Calculated properties

* Eu(SeO₃)Cl (No. 62), T = 300 K: r²SCAN median MFP of heat-carrying phonons 8.4 nm, median heat-carrier speed 2.1 km/s, τ_median of heat-conducting phonons 3.7 ps
* Ba₃ZnTa₂O₉ (barium zinc tantalum oxide) (No. 164), T = 600 K: r²SCAN median MFP of heat-carrying phonons 4.1 nm, median heat-carrier speed 2.5 km/s, τ_median of heat-conducting phonons 2.3 ps
* ZnInGaSe₄ (No. 82), T = 600 K: r2SCAN+rVV10 median MFP of heat-carrying phonons 38 nm, median heat-carrier speed 1.9 km/s, τ_median of heat-conducting phonons 18 ps
* Na2SnF6 (P42/mnm), at 300 K: r²SCAN median MFP of heat-carrying phonons 11 nm, median heat-carrier speed 2.0 km/s, τ_median of heat-conducting phonons 6.2 ps
* L12 Cu3Ag (Pm-3m), at 300 K: r²SCAN median MFP of heat-carrying phonons 6.7 nm, median heat-carrier speed 2.4 km/s, τ_median of heat-conducting phonons 2.6 ps
* Zr₃O (No. 167), T = 300 K: r²SCAN median MFP of heat-carrying phonons 40 nm, median heat-carrier speed 2.7 km/s, τ_median of heat-conducting phonons 16 ps
* La₂GeI₂ (No. 166), T = 300 K: r2SCAN+rVV10 median MFP of heat-carrying phonons 32 nm, median heat-carrier speed 1.5 km/s, τ_median of heat-conducting phonons 19 ps
* V₂O₅ (divanadium pentoxide) (No. 12), T = 600 K: r2SCAN+rVV10 median MFP of heat-carrying phonons 7.5 nm, median heat-carrier speed 3.5 km/s, τ_median of heat-conducting phonons 2.3 ps
* Ag₂GaBS₄ (No. 82), T = 300 K: r²SCAN median MFP of heat-carrying phonons 6.9 nm, median heat-carrier speed 1.5 km/s, τ_median of heat-conducting phonons 5.2 ps
* VSb(PO₄)₂ (No. 11), T = 300 K: r2SCAN+U median MFP of heat-carrying phonons 23 nm, median heat-carrier speed 2.7 km/s, τ_median of heat-conducting phonons 8.4 ps
* NiCrTiS₄ (No. 74), T = 300 K: r²SCAN median MFP of heat-carrying phonons 76 nm, median heat-carrier speed 3.1 km/s, τ_median of heat-conducting phonons 21 ps
* double perovskite Sr₂LuNbO₆, T = 300 K: r²SCAN median MFP of heat-carrying phonons 19 nm, median heat-carrier speed 2.8 km/s, τ_median of heat-conducting phonons 7.1 ps